First-principles data

According to r²SCAN+rVV10, the reaction Zn-O + H2O → Zn-OH + H-O of one molecule with one Zn-O bond in amorphous ZnSnO3 (at one 2.01 Å bond picked for a low transition state, with the attacked Zn bonded to 4 O, and the leaving O to 2 Sn and 1 Zn at angles of 98° and 132° to the bond, in the product) (remark: a learned potential made the glass; other bonds change too) has a distance from the attacked Zn to the leaving O of 3.69 Å, a distance from the attacked Zn to the molecule's O of 1.97 Å, a distance from the molecule's O to the transferred H of 3.14 Å and a distance from the leaving O to the transferred H of 0.98 Å.